Simulation summary

r2SCAN+rVV10 predicts that an F atom (bonded to B, and to Ti of the surface; one of 2 alike) of intact adsorbed BF3 on bare TiN(100) (coverage 0.86 per nm²) has a F–B bond length of 1.45 angstrom, a bond length between adsorbate F and surface Ti of 2.17 angstrom and a height relative to the topmost heavy atom of the surface before adsorption of 2.0 angstrom.

r2SCAN+rVV10 predicts that an F atom (bonded to B; one of 3 alike) of intact adsorbed BF3 on NH₂- and NH-covered beta-phase Si₃N₄(0001) (6.0 and 6.0 per nm², respectively) (adsorbed at an areal density of 0.67/nm²) has a F–B bond length of 1.39 angstrom and a height relative to the topmost heavy atom of the surface before adsorption of 1.7 angstrom.

r2SCAN predicts that a F atom occupying a N lattice site next to a B atom occupying a Ga lattice site in GaN (trigonal C_3v center, charge q = 0) has a F–B bond length at the defect of 1.440 angstrom and a total magnetic moment (spin contribution) of 0 μB.